First-principles data

Al4Pb [I4/m] by HSE => min. optical phonon freq. at Γ (imag. as negative) 90.22 cm⁻¹
Li2YO6I [R-3], at 4 GPa by r²SCAN => a-axis lattice constant 5.080 Å, c-axis length 15.01 Å, density 4.836 g/cm3, mean distance to the closest neighbouring atom 1.917 Å, distance from lithium to the closest atom in its first coordination shell 1.926 Å, maximum distance from Li to its first-shell neighbors 1.926 Å
CuHg2ScTe4 [Cm] by GGA-PBEsol => bulk modulus 41 GPa
In3BiSb4O12 [P1] by GGA-PBEsol => vt (polycrystal) 1.788 km/s, elastic Debye temperature θD 224.0 K
TaTiMo2 [Cmmm] by optPBE-vdW => electronic DOS in a window of about ±0.2 eV centered on the Fermi energy 1.141 states/eV per atom, mean carrier speed at the Fermi energy 3.962 10⁵ m/s
Ru3WO8 [Immm] by PET-OMAD-S (machine-learned potential) => elastic Debye temperature θD 519.1 K
Sc6InN7 [I4/mmm] by r2SCAN+SOC => volume 11.6 Å^3/atom
Fr2AgSbBr2Cl4 [I4/mmm] by HSE => computed band gap 1.90 eV
atokite (Pd3Sn), +1.2% biaxial strain in the (001) plane by PBEsol+DMFT => maximum dynamically screened moment of a d shell in the paramagnetic state 0.019 μB, largest instantaneous d-shell moment m_inst 0.675 μB, quasiparticle mass enhancement 1/Z 1.027
SrSnF6 [Fm-3m] by GGA-PBEsol => bulk modulus 56 GPa
Y2RuSi [Amm2] by r²SCAN => density 5.816 g/cm3, mean distance to the closest neighbouring atom 2.694 Å, a-axis lattice constant 3.796 Å, cell length b 4.259 Å, c-axis length 10.84 Å, average distance from the Ru site to its 2 nearest neighbors 2.434 Å
Nb2Pd [I4/mcm] by GGA-PBEsol => volume 17.0 Å^3/atom
Nb2P3 [P-6m2] by r2SCAN+SOC => electronic DOS in a window of about ±0.2 eV centered on the Fermi energy 0.707 states/eV per atom
L12 NbRu3, +1% uniaxial strain along [001] by r²SCAN => electronic DOS in a window of about ±0.2 eV centered on the Fermi energy 1.040 states/eV per atom, mean carrier speed at the Fermi energy 5.100 10⁵ m/s, ΔE vs. the undeformed cell 1.008 meV/atom, uniaxial normal stress (compression negative) 2.320 GPa
TiP-type molybdenum monocarbide by r²SCAN => computed band gap 0.00 eV; vs expt.: MoC (phase not stated): band gap 0 eV (a metal, no gap)
Se2S [C2] by HSE06+D3 => a-axis lattice constant 7.816 Å, cell length b 4.759 Å, c-axis length 4.712 Å, density 3.600 g/cm3, mean distance to the closest neighbouring atom 2.201 Å, cell angle beta (conventional cell) 90.31 °
CdHg2ZnTe4 [R3m] by r²SCAN => a-axis lattice constant 4.563 Å, c-axis length 44.81 Å, density 6.716 g/cm3, mean distance to the closest neighbouring atom 2.768 Å
Y3Ni2Ag [P4/mmm] by PET-OMat-S (machine-learned potential) => enthalpy of formation -0.37 eV/atom
LiVTe2 [P63/mmc], on the lattice of LiNbTe2 by GGA-PBEsol (remark: without LO-TO splitting) => highest optical phonon frequency at Γ 309 cm⁻¹
Li2CdTi6C3 [Cm] by GAM => computed band gap 0.00 eV
Al3In5 [Amm2] by rev-vdW-DF2 (remark: doubtful: it includes the strain energy of another functional's geometry) => alloy formation energy referenced to the P63/mmc phases of aluminum and indium 144.1 meV/atom
Pb3ZnSTe3 [R3m] by GGA-PBEsol => volume 35.2 Å^3/atom
CsKCaBrI3 [Imm2] by r²SCAN => me* 0.36 m₀
ThSi2-type yttrium disilicide, -1.5% biaxial strain in the (110) plane by PET-OMat-S (machine-learned potential) => min. optical phonon freq. at Γ (imag. as negative) 96.80 cm⁻¹